(01-111)-oriented tetradymite-type Sb2Te2Se surface, Te-terminated, with Sb beneath, from the bulk band edges by r2SCAN+rVV10 -> ionisation energy 4.54 eV
Ca3AlSb3 (Pnma), (101) surface, ending in half a plane of Ca2Sb2 over Ca, from the bulk band edges by r2SCAN+rVV10 -> ionisation energy 3.24 eV
(210)-oriented Bi(TeO3)I surface (P21/c), Bi-terminated, with BiTeO2 beneath, from the bulk band edges by HSE -> ionisation energy 5.89 eV
LiAsO3 (lithium metaarsenate) (C2/c), (010) facet, Li-terminated, with a half-occupied layer of O and Li beneath, from the bulk band edges by HSE -> ionisation energy 8.66 eV
(110)-oriented SnGeS3 surface (P21/c), Sn-terminated, with S beneath, from the bulk band edges by HSE -> ionisation energy 5.23 eV
Ba(SCN)2 (barium thiocyanate) (C2/c), (100) facet, S-terminated, with C beneath, from the bulk band edges by HSE -> ionisation energy 7.31 eV
Mg2Sn2AsP3 (C2), (11-1) surface, ending in MgSnP2 over MgSnAsP, from the bulk band edges by r2SCAN+rVV10 -> ionisation energy 5.44 eV
(110)-oriented La3Os2O10 surface (C2/m), terminated by a half-occupied layer of La, with O and O beneath, from the bulk band edges by r²SCAN -> ionisation energy 3.68 eV
(100)-oriented Na4UO5 surface (I4/m), Na-terminated, with O and Na beneath, from the bulk band edges by HSE -> ionisation energy 5.23 eV
(10-10)-oriented Ca3Ga3SbSi2O14 surface (P321), O-terminated, with Ca beneath, from the bulk band edges by r²SCAN -> ionisation energy 8.10 eV
(010)-oriented BaCr2(P2O7)2 surface (P-1), terminated by a half-occupied layer of Ba, with O beneath, from the bulk band edges by r2SCAN+U -> ionisation energy 6.30 eV
(100)-oriented FeCr2Se4 surface (C2/m), Cr-terminated, with Se beneath, from the bulk band edges by r²SCAN -> ionisation energy 6.04 eV